First-principles data

With DFT-LDA, we obtain for Mg$_2$Ga$_2$PN [Imma] (remark: doubtful: the cell and its end members may not have kept one structure) a ΔH$_{mix}$ relative to MgGaN (P4/nmm) and MgGaP (P4/nmm) of 126.6 meV atom⁻¹.